{"compound": "Ru(0001)-(2×2) with 0.25 ML of O in hcp sites", "system": "surface Ru atom (bonded to O and 9 Ru, and to C of the adsorbate; 1.0 Å below the adsorbate-free surface's top heavy atom; one of 2 alike) beside reacted AlMe3 (split into C2H6Al (on O and Ru) and CH3 (on Ru)), adsorbed at an areal density of 0.99/nm²", "method": "RPBE ΔSCF on r²SCAN+rVV10 geometries", "remark": "its lab check passed, but had no case like this; other products may be lower", "core-level Ru 3d5/2 binding energy (from the Fermi level, calibrated to one measured line) [eV]": 280.09, "core-level Ru 3d5/2 binding-energy shift (relative to the substrate's own line) [eV]": 0.10}
{"compound": "clean RuAl(110) surface", "system": "surface Ru atom (bonded to H, 6 Al and 4 Ru, and to C of the adsorbate; 0.1 Å above the adsorbate-free surface's top heavy atom; one of 2 alike) beside intact adsorbed (2,4-dimethylpentadienyl)(ethylcyclopentadienyl)ruthenium, adsorbed at an areal density of 1.00/nm²", "method": "r²SCAN ΔSCF on r²SCAN+rVV10 geometries", "remark": "its lab check passed, but had no case like this; partly dissociated, with a bond stretched by over 18%; its calibration, in a metal, may not carry over", "core-level Ru 3d5/2 binding energy (from the Fermi level, calibrated to one measured line) [eV]": 278.78}